With r²SCAN, we obtain for Ba2Ir3RhGa10 (space group Cm) a mean nearest-neighbour (NN) distance of iridium for a coordination number of 7 of 2.521 angstrom and a mean nearest-neighbour (NN) distance of rhodium for a coordination number of 7 of 2.514 angstrom.

Calculations on CoIrSb2P2 (space group Pc) with HSE yield a mean nearest-neighbour (NN) distance of iridium for a coordination number of 7 of 2.512 angstrom and a mean nearest-neighbour (NN) distance of cobalt for a coordination number of 7 of 2.454 angstrom.

With r²SCAN, we obtain for BaIrRhGa5 (space group C2/m) a mean nearest-neighbour (NN) distance of iridium for a coordination number of 7 of 2.522 angstrom and a mean nearest-neighbour (NN) distance of rhodium for a coordination number of 7 of 2.517 angstrom.